compound, space group, theory, modulus of elasticity in shear [GPa], Young's modulus [GPa]
CoGe4O10, P42/mnm, r2SCAN+U, 140, 354
InTe, C2/m, r2SCAN+rVV10, 12, 30
MnC2O4·2H2O, C2/c, r2SCAN+U+rVV10, 15, 38
LiSi2BO6, C2, r2SCAN, 58, 130
MoTiTe2S2, R-3m, r2SCAN+rVV10, 29, 70
MgInAl2AsSe4, P1, r2SCAN+rVV10, 21, 55
Pt20Co4BP3, P4/mmm, r2SCAN, 76, 207
EuCu18In9Ga7HfO36, P3m1, r2SCAN, 41, 111